DFT results

Cd3Fe2Y4 (P2/m, monoclinic), spins alternating (010) planes by HSE06 (remark: doubtful: it includes the strain energy of another functional's geometry) => energy relative to the ferromagnetic start 228.2 meV per Fe atom
Al4CoRu2 (R-3m, rhombohedral) by PBEsol (remark: without LO-TO splitting) => top optical phonon 351 cm⁻¹
CuAl2-type iron digermanide, +3% uniaxial strain along [100] by BEEF-vdW (remark: doubtful: the average over energy may be far from the value at the Fermi level itself, and can even change the other way) => density of states within about 0.2 eV of the Fermi level 0.480 states/eV per atom
lithium azide (R-3m, rhombohedral) by PBEsol => mean electron mass 1.62 electron masses
B3Mn2 (P63/mmc, hexagonal) by HISS => elastic constant C44 316.8 GPa, Poisson's ratio (Hill average) 0.213, longitudinal speed of sound in a polycrystal 10.35 km/s, transverse speed of sound in a polycrystal 6.247 km/s, elastic Debye temperature 1047 K
AgGaSO (P1), P1 order with 55% unlike pairs by HSE06 (remark: doubtful: a label or description may not fit the structure that was computed) => median energy of the optical transitions 7.450 eV
MgZnPt3Si (R3m) by HSE06 => calculated band gap 0.00 eV
C4PbSi4Sn (Cm, monoclinic), on the lattice of GeSi4C4Sn by r2SCAN => mean distance to the nearest neighbour 1.972 Å, mean distance from the Pb site to its 4 nearest neighbours 2.513 Å